Calculated properties

| compound | space group | functional | remark | result |
|---|---|---|---|---|
| CuZn3SbO6 | R-3c | MACE-MPA-0 (machine-learned potential) | - | lowest Γ-point phonon frequency excluding acoustic modes (imaginary reported as negative) -117.5 cm⁻¹ |
| LiCuF2 | P4/mmm | SevenNet-0 (machine-learned potential) | doubtful: it relaxed to a cell whose proportions differ from the given one's by over 8% | C44 19.75 GPa; Poisson's ratio (Hill) 0.408; longitudinal wave speed cL in a polycrystal 4.615 km s⁻¹; shear sound speed (polycrystalline) 1.823 km s⁻¹; Debye temperature from elastic wave velocities 282.0 K |